{"compound": "Co1 Cr4 Ga1 S8", "space_group": "F4̄3m", "method": "r²SCAN", "incompressibility [GPa]": 95}
{"compound": "Am1 I3 O9", "space_group": "P2₁/c", "method": "r²SCAN", "incompressibility [GPa]": 30}
{"compound": "selenium monosulfide", "space_group": "C2", "method": "r2SCAN+rVV10", "incompressibility [GPa]": 13}
{"compound": "La2 O6 W1", "space_group": "C2/c", "method": "r²SCAN", "incompressibility [GPa]": 107}
{"compound": "Ca2 Ni1 Sr1", "space_group": "C2/m", "method": "r²SCAN", "incompressibility [GPa]": 21}
{"compound": "Ga1 Ir4 Si3 Sr2", "space_group": "P4̄m2", "method": "r²SCAN", "incompressibility [GPa]": 149}
{"compound": "Mo1 O6 Ti1 V2", "space_group": "R3", "method": "r2SCAN+U", "incompressibility [GPa]": 203}
{"compound": "Ga1 P1 Pd5", "space_group": "P4/mmm", "method": "r²SCAN", "incompressibility [GPa]": 181}
{"compound": "VMn5Ga4", "space_group": "P4/mmm", "method": "r²SCAN", "incompressibility [GPa]": 83}
{"compound": "Cs3 F9 Fe2", "space_group": "P6₃/mmc", "method": "r2SCAN+U", "incompressibility [GPa]": 25}
{"compound": "Al2 Pt3 Zr1", "space_group": "P6₃/mmc", "method": "r²SCAN", "incompressibility [GPa]": 189}
{"compound": "Ba1 Pd3 Si1", "space_group": "Imma", "method": "r²SCAN", "incompressibility [GPa]": 94}
{"compound": "ZrCo3Ga2", "space_group": "P-3m1", "method": "r²SCAN", "incompressibility [GPa]": 156}
{"compound": "SrCaY2In4", "space_group": "R-3m", "method": "r²SCAN", "incompressibility [GPa]": 47}
{"compound": "Ca2PO3N", "space_group": "Pnma", "method": "r²SCAN", "incompressibility [GPa]": 100}
{"compound": "C₈H₁₂N₂NiO₄S", "space_group": "Pmc2₁", "method": "r2SCAN+rVV10", "incompressibility [GPa]": 42}
{"compound": "Nb5 Rh2 Ta1", "space_group": "P4̄m2", "method": "r²SCAN", "incompressibility [GPa]": 218}
{"compound": "Au1 La4 Sn8", "space_group": "Pmm2", "method": "r²SCAN", "incompressibility [GPa]": 58}
{"compound": "As1 O5 P1", "space_group": "P2₁2₁2₁", "method": "r²SCAN", "incompressibility [GPa]": 120}
{"compound": "La2Pd2Al", "space_group": "C2/c", "method": "r²SCAN", "incompressibility [GPa]": 80}
{"compound": "H1 Mn1 Ni1 O3", "space_group": "Cmc2₁", "method": "r2SCAN+U", "incompressibility [GPa]": 146}
{"compound": "Sr4SeS3", "space_group": "C2/m", "method": "r2SCAN+rVV10", "incompressibility [GPa]": 52}
{"compound": "Mo2 Nb1 Ta8", "space_group": "C2/m", "method": "r²SCAN", "incompressibility [GPa]": 210}
{"compound": "La2 Sc1 Y9", "space_group": "P4/mmm", "method": "r²SCAN", "incompressibility [GPa]": 37}
{"compound": "Al1 Ga3 La1", "space_group": "I4mm", "method": "r²SCAN", "incompressibility [GPa]": 72}
{"compound": "Sb1 Si1 Ta1", "space_group": "P4/nmm", "method": "r²SCAN", "incompressibility [GPa]": 147}
{"compound": "Ag1 Ba1 S3 Tb1", "space_group": "C2/m", "method": "r2SCAN+rVV10", "incompressibility [GPa]": 64}
{"compound": "Cd3 Hg1 Te4", "space_group": "I4̄2m", "method": "r2SCAN+rVV10", "incompressibility [GPa]": 43}
{"compound": "Co1 O6 Os1 Pb1", "space_group": "P312", "method": "r2SCAN+U", "incompressibility [GPa]": 100}
{"compound": "Cu1 Ga4 La2 Zn3", "space_group": "P4̄m2", "method": "r²SCAN", "incompressibility [GPa]": 83}
{"compound": "Co2 Rh1 Sc6", "space_group": "Immm", "method": "r²SCAN", "incompressibility [GPa]": 87}
{"compound": "Co3 Ga1", "space_group": "Pmmn", "method": "r²SCAN", "incompressibility [GPa]": 191}